Simulation summary

r²SCAN run on interstitial hydrogen in amorphous indium hafnium oxide (In:Hf = 5:1), -1 charge state, OH with O bonded to In×2 (2.15/2.27 Å), d(H···O) = 2.27 Å to the next O (remark: a learned potential made the glass; this method's wavenumbers just missed their lab check) finished: O-H stretching mode frequency (harmonic) = 3726 1/cm, O–H bond length = 0.966 angstrom, Bader charge on H = 0.56 e
LAK on r²SCAN geometries run on amorphous Ga2O3, Ga atom (neighbours O at 1.83, 1.84, 1.85 and 1.92 Å; nearest metal Ga at 2.82 Å; 7.32 Å from the defect) at an O vacancy holding one H (charge 0; as H on metal; the missing O was bonded to 3 Ga; nearest metals Ga at 1.8 Å, Ga at 2.3 Å, Ga at 2.8 Å, Ga at 3.1 Å and Ga at 3.6 Å) (remark: not checked against measurements; a learned potential made the glass; the isotropic part lacks core polarization; this form is never the stable one in HSE06) finished: ⁶⁹Ga Fermi-contact hyperfine constant = 63.6 MHz, principal value of A(⁶⁹Ga) with the smallest magnitude = 62.0 MHz, intermediate-magnitude ⁶⁹Ga A-tensor principal component = 62.2 MHz, gallium-69 principal hyperfine parameter A of largest magnitude = 66.6 MHz
r²SCAN on HSE06 geometries run on 2H-AlN, complex formed by Sc substituting for Al and an Al vacancy, charge -2, spin 1/2, about C1 symmetry, nucleus: Al with 4 N at 1.87 to 1.90 Å, 1.87 Å from the atom with the most spin, the lower in isotropic coupling's size of 2 such finished: ²⁷Al CQ = 3.83 MHz, integrated spin magnetization in the atom's Voronoi volume = -0.003 electrons
LAK on r²SCAN geometries run on amorphous oxide of Ga and Zn in the atomic ratio 2:1, O atom (bonded to 2 Ga and 1 Zn; 3.60 Å from the defect) at interstitial H (charge -1; as a hydroxyl; nearest metals Ga at 2.4 Å, Zn at 2.4 Å, Zn at 2.5 Å, Ga at 3.0 Å and Ga at 3.4 Å) (remark: such values missed their lab check; a learned potential made the glass; metals trap two of the electrons; includes a lasting rearrangement of the glass; the sign means little, as η is near 1) finished: ¹⁷O C_Q = -4.26 MHz
r²SCAN run on amorphous oxide of In and Zn in the atomic ratio 1:3, Zn atom (with a share of the trapped electrons; neighbours O at 1.98, 2.06 and 2.07 Å; nearest metal Zn at 2.45 Å; 1.9 Å from the defect) at an O vacancy (charge 0; the missing O was bonded to 1 In and 3 Zn; nearest metals Zn at 1.8 Å, Zn at 1.9 Å, In at 2.2 Å, Zn at 2.8 Å and Zn at 3.4 Å) (remark: a learned potential made the glass) finished: change in s-orbital occupation in the atomic sphere relative to the same atom in the defect-free structure = 0.05
r²SCAN+rVV10 run on a-InGaZnO4 terminated by OH at an areal density of 6.9 nm⁻², band of the symmetric Si-O stretch of O bonded to Ga and Si (mixed with the bend of OH bonded to Ga and In; Ga-O stretch of O bonded to Ga and Si; one mode per cell) at the reacting site after the step O-H* + O-SiH3* → (O)2SiH2* + H2 (earlier: SiH3(NiPr2) binds at O-H and loses NiPr2 as HNiPr2), slab model with a cell area of 1.2 nm² (remark: not checked against measurements; one small patch, and a learned potential made the glass; the product may have lower forms) finished: out-of-plane IR intensity per cell = 83 km/mol
HISS run on an O vacancy with added H near the interface of amorphous HfO2 on amorphous Al2O3, 1.9 Å into the amorphous HfO2 from interface 1 (remark: one site in one model; not checked against measurements) finished: energy released on binding a free H atom, with the defect in charge state +1 both before and after = 3.84 eV, energy released on binding a free H atom, with the defect in charge state 0 both before and after = 3.31 eV, energy released on binding a free H atom, with the defect in charge state -1 both before and after = 3.65 eV, binding energy Eb referenced to an isolated H atom, positive for a bound state, for the Fermi level at the conduction band minimum of amorphous HfO2 = 2.36 eV
r²SCAN+rVV10//rev-vdW-DF2 run on reaction Al(dmap)Cl2* → Al(dmap)Cl* + Cl* on Al/Cu-terminated η2-CuAl(001) (axes b < c < a), dmap: 1-dimethylamino-2-propoxide (remark: the same calculation in rev-vdW-DF2 missed its lab check) finished: activation energy (Ea) relative to the adsorbed reactant state = 0.20 eV, ETS − E(gas-phase reactant) = -2.02 eV
r²SCAN molecular dynamics run on GaN(0001) carrying 3 F per 4 outermost Ga, recoil ejection of Ga from the surface, kick along the outward normal to Ga, 3 Ga-N and 2 Ga-F bonds to the surface, 1.78 Å below the highest atom, 1.05 nm² cell at 0 K, one trajectory at 15.05 eV recoil finished: E_kin,⊥ of the Ga atom at 8.36 fs = 13.79 eV, E_kin,⊥ of the Ga atom at 17.52 fs = 10.80 eV, E_kin,⊥ of the Ga atom at 26.14 fs = 8.79 eV, E_kin,⊥ of the Ga atom at 37.35 fs = 7.84 eV, E_kin,⊥ of the Ga atom at 49.13 fs = 7.28 eV, E_kin,⊥ of the Ga atom at 59.23 fs = 6.93 eV
HSE06-D3(BJ)//r²SCAN+rVV10 with a ωB97M-V cluster correction run on slab of Ge(110) whose top-layer atoms are each capped with one H, etch step (*Ge)(*GeH)2Ge(OH) + HF(g) → (*Ge)(*GeH)GeF(OH) + *GeH2 (HF breaking the Ge-Ge chain bond), lateral cell size: 1.36 nm² (remark: r2SCAN+rVV10 missed its lab check on barriers) finished: energy barrier from the adsorbed reactants to the transition state = 2.39 eV, transition state energy ETS referenced to the free reactants = 1.88 eV, activation energy of the reverse reaction = 1.43 eV
r²SCAN run on Pca2₁ Hf0.5Zr0.5O2 with 6.25% Y on cation sites and 3.12% H on anion sites, stress-free, single Hf15Zr15Y2O62H2 special quasirandom structure, collective polarization reversal through the Pbcm intermediate with oxygen crossing the cation planes (remark: not checked against measurements) finished: activation barrier for ferroelectric switching = 153.3 meV per formula unit, ΔE between final and initial polarization states, E_final − E_initial, with dopants kept on their original sites = 1.4 meV per formula unit, spontaneous polarisation along c, taken as half the switched charge = 67.3 μC/cm²
r²SCAN on HSE06 geometries run on hafnon (HfO4Si), complex formed by B substituting for Si and Y substituting for Hf, charge -1, spin 1/2, about Cs symmetry, nucleus: Y with 8 O at 2.22 to 2.44 Å, part of the defect, 2.44 Å from the atom with the most spin finished: integrated spin magnetization in the atom's Voronoi volume = 0.010 electrons
ωB97M-V//ωB97X-D3(BJ) run on gas-phase protonolysis of CpRh(butadiene) by PH3, giving Rh(CH2CHCHCH2)(PH2) and CpH (remark: this method missed its lab check on activation energies; the saddle lies below the separated products) finished: activation enthalpy at 298 K relative to the separated reactants on the singlet surface = 134.3 kJ/mol
r²SCAN run on amorphous In-Ga-Zn oxide (In:Ga:Zn = 1:2:1), O atom (bonded to 2 Ga and 1 Zn; 3.50 Å from the defect) at an O vacancy holding one H (charge -1; as H on metal; the missing O was bonded to 1 In, 1 Ga and 1 Zn; nearest metals Zn at 1.7 Å, Ga at 1.9 Å, In at 2.6 Å, Ga at 3.0 Å and Ga at 3.4 Å) (remark: such values missed their lab check; a learned potential made the glass; it may ionize in a larger cell; metals trap two of the electrons, and in HSE06 such forms are almost never as stable as charge +1) finished: ¹⁷O C_Q = 5.11 MHz, asymmetry parameter of the nuclear quadrupole interaction = 0.56
HSE06 ΔSCF on r²SCAN+rVV10 geometries run on hydroxyl-covered monoclinic ZrO2(-111) with a bridging OH density of 4.5 × 10¹⁴ cm⁻², surface Zr atom (bonded to 2 H and 6 O; 1.7 Å below the adsorbate-free surface's top heavy atom) beside intact adsorbed SiH3(NiPr2), areal coverage of 0.75 per square nanometer (remark: its lab check passed, but had no case like this; its calibration, in a metal, may not carry over; a bond of the surface opens; less sure for a transition metal in a compound) finished: Zr 3d5/2 core ionization energy (relative to the vacuum level of the surface with no adsorbate, calibrated using one experimental peak) = 185.62 eV
ωB97M-V/SMD//B3LYP-D4 run on aqueous Hf(OH)3-NH2, before any attack on the bond shown by the dash finished: WBI of the Hf–N bond to the leaving group = 0.94, charge of the central Hf in Knizia's intrinsic atomic orbital scheme = 1.83 e, IAO-derived partial atomic charge on the N being displaced = -1.02 e, E(HOMO) = -9.414 eV, lowest unoccupied MO energy (orbital may be spatially diffuse) = 0.663 eV
r²SCAN run on cubic CaO (Fm-3m, #225), sheared along [11-2] on (111), cell otherwise free to relax (remark: past the first instability in r2SCAN) finished: strain energy at 21% shear strain = 155.1 meV per atom, strain energy at 24.5% shear strain = 206.3 meV per atom, strain energy at 28% shear strain = 262.2 meV per atom, strain energy at 31.5% shear strain = 321.7 meV per atom, strain energy at 35% shear strain = 384.0 meV per atom, strain energy at 38.5% shear strain = 447.9 meV per atom
r²SCAN+rVV10 run on short-circuited W(110)/ZrO2(001)/W(110) capacitor with a polar Pca2_1 film, 8 cation planes thick, bcc W strained to fit the film, abrupt single-domain model, polarization counted from cubic fluorite, with 1/2 F added for each outermost cation at its top interface, polarized away from the top interface, at the interface that the polarization points toward (remark: not checked against measurements) finished: areal number density of film O to electrode W contacts = 8.8 per nm², length of the shortest contact between oxygen in the film and tungsten in the electrode = 2.00 angstrom, interatomic distance averaged over O(film)···W(electrode) contacts = 2.09 angstrom, areal number density of film Zr to electrode W contacts = 28.8 per nm², length of the shortest contact between zirconium in the film and tungsten in the electrode = 2.83 angstrom, interatomic distance averaged over Zr(film)···W(electrode) contacts = 3.25 angstrom
TASK on r²SCAN geometries run on Ge-substituted α-Ga2O3 (R-3c) ([Ge] = 1.3×10²¹ cm⁻³, 3.12% of Ga sites), neutral dopants arranged periodically, fixed undoped r2SCAN cell, without spin-orbit interaction (remark: not checked against measurements) finished: free-electron-to-donor ratio n/ND = 1
LDA on PBEsol geometries run on TiN (Fm-3m), randomly placed S atoms on N sites, 12.0 per 100 lattice sites, or 24% of the N sites finished: electronic density of states at the Fermi energy, N(EF) = 0.48 states/(eV atom)
GGA-PBEsol run on wurtzite OZn (P6_3mc, #186), Zn-vacancy-assisted migration of Zn-site Cd, path: the lowest for long-range travel, charge -2 (remark: not checked against measurements) finished: Em = 1.03 eV
PW6B95-D3(BJ)//ωB97X-D3(BJ) run on gaseous RhHCl3F (remark: the singlet is spin-contaminated, so the true gap may be twice this; a species has a lower, rearranged form) finished: singlet–triplet energy difference (singlet minus triplet) = 6.1 kJ/mol
PBEsol on HSE06 geometries run on monoclinic HfO2 (P2_1/c, #14), complex formed by Ca substituting for Hf and Nb substituting for Hf, charge -2, spin 1/2, about C1 symmetry, nucleus: Ca with 7 O at 2.21 to 2.41 Å, part of the defect, 3.26 Å from the atom with the most spin (remark: the isotropic part lacks core polarization) finished: ⁴³Ca Fermi contact coupling = -0.34 MHz, anisotropic ⁴³Ca hyperfine constant b (A∥ = a + 2b) = -0.14 MHz
RPBE//rev-vdW-DF2 run on the reaction Mo(CH2CHCH2)Cp(CO)2* → MoCp(CO)2* + CH2CHCH2* on Mo(321) precovered with 10.8 H per nm², 1.67 nm² cell (remark: the clean surface was searched harder than the layer; the clean surface's value is doubtful; it binds differently on the clean surface; the top lies below the separated reactants or products) finished: difference in gas-referenced transition-state energy between the covered and clean surfaces (covered − clean) = 2.09 eV
r²SCAN+rVV10 run on hexagonal C (P6_3/mmc, #194), layered graphitic form, fully relaxed tensile deformation in the [2-1-10] direction finished: gap between the layers (at 0% tensile strain) = 3.333 Å, gap between the layers (at 1% tensile strain) = 3.341 Å, gap between the layers (at 2.5% tensile strain) = 3.345 Å, gap between the layers (at 5% tensile strain) = 3.341 Å, gap between the layers (at 7.5% tensile strain) = 3.332 Å, gap between the layers (at 10% tensile strain) = 3.353 Å
DD-RSH-CAM run on α-As2Se3, Ba substituting for As, site 4e (3 × Se, mean bond length 2.42 Å) (remark: this method missed its lab check) finished: E(+/-) - E_VBM = 1.02 eV, E_CBM - E(+/-) = 1.13 eV
PBEsol on r²SCAN geometries run on trigonal NV2 (P-31m, #162), lithium impurity atoms dissolved, element-rich limits at μi = μi(pure element) or where a vacancy formation energy reaches zero, other compounds neglected (remark: not checked against measurements) finished: equilibrium Ea for interstitial diffusion from the ground-state site, V-rich = 3.55 eV, equilibrium Ea for interstitial diffusion from the ground-state site, N-rich = 5.24 eV
DD-RSH-CAM run on sellaite (F2Mg), Au substituting for Mg (remark: spin-orbit coupling matters here, and is left out; less sure for a partly filled d or f shell; the host's gap may be too wide; this method missed its lab check) finished: E(+/0) - E_VBM = 5.82 eV, E_CBM - E(+/0) = 8.40 eV, E(0/-) - E_VBM = 8.42 eV, E_CBM - E(0/-) = 5.79 eV, E(-/3-) - E_VBM = 12.15 eV, E_CBM - E(-/3-) = 2.06 eV
RPBE//rev-vdW-DF2 run on reaction Ni(CH2CHCH2)(Cp)* → Ni(Cp)* + CH2CHCH2* on Si-terminated NiSi2(111) precovered with 5.2 CH3 per nm², periodic surface cell of 1.15 square nanometres (remark: DFT didn't follow the whole path; the reactant is unbound in this method, so this means little) finished: activation energy (Ea) relative to the adsorbed reactant state = 0.33 eV
LDA run on parallel bilayer of GaSe-type AlS on PtS2 sliding from AbC AbbA to AbC BccB stacking, stacking sequence read from the bottom up, capital letters denote anions, lattice-matched by strain (remark: not checked against measurements) finished: peak interlayer shear stress (out of AbC AbbA stacking) = 456 MPa
RPBE//r²SCAN+rVV10 run on amorphous SiO2 with a free OH density of 1.4 nm⁻², etch step (*O)SiF3 + HCl(g) → *OH + SiClF3(g) (HCl breaking the last Si-O back bond; once the site has reacted with 2 HF), initial d(Si-F) = 1.56, 1.57, 1.58 Å and d(Si-O) = 1.59 Å at the reacting Si, 1.59 Å bond broken, cell area 1.45 nm² (remark: r2SCAN+rVV10 missed its lab check on barriers; one patch of a glass that a learned potential made; one site of one small amorphous model; the surface is metastable, as it has a lower form) finished: energy barrier from the adsorbed reactants to the transition state = 1.29 eV, transition state energy ETS referenced to the free reactants = 1.40 eV, Ea,rev (from adsorbed products) = 0.98 eV, largest forward energy span between any two states of the reaction profile, including desorption = 1.40 eV
RPBE run on Mn occupying Al sites at the coincidence-lattice interface of Al3Sc(111) against Ta-terminated TaN(0001) (WC structure), one solute per 0.87 nm² of interface, lattice-matched at 1:4 surface cells with a 0° twist, mismatch strain of -1.6% and -1.6% taken up by TaN (remark: not checked against measurements; an idealized interface, with no sites tried inside the TaN) finished: segregation energy at the most stable site, relative to a substitutional site in bulk Al3Sc (negative = favorable segregation) = 0.36 eV